1. monoclinic HfO2(001) slab confined between the (001) faces of two Ti3AlC electrodes, O atom (bonded to 1 Al at 1.82 Å and 2 Hf at 2.06 to 2.10 Å; bonded to the added Al; 1.8 Å into the monoclinic HfO2(001) from the electrode's outer plane) at Al on Ti's site (in the electrode's outer plane) in a stack: LAK ΔSCF on r2SCAN geometries (remark: atoms' shifts narrowly missed their lab check; one small model of the interface; the stack's own moments are left out; the oxide's binding energies are probably too high) O 1s core-electron binding energy (CEBE) from the Fermi level, with one-line calibration to experiment 531.00 eV
2. m-HfO2(010) between two Mo(110) contacts (5.6 extra O/nm²), O atom (bonded to 3 Hf at 2.09 to 2.16 Å and 1 Ti at 2.32 Å; bonded to the added Ti; 4.3 Å into the monoclinic HfO2(010) from the electrode's outer plane) at Ti on Hf's site (3.2 Å into the monoclinic HfO2(010) from the electrode's outer plane) in a stack: r2SCAN ΔSCF (remark: atoms' shifts narrowly missed their lab check; one small model of the interface; the oxide's binding energies are probably too high) O 1s core-electron binding energy (CEBE) from the Fermi level, with one-line calibration to experiment 530.87 eV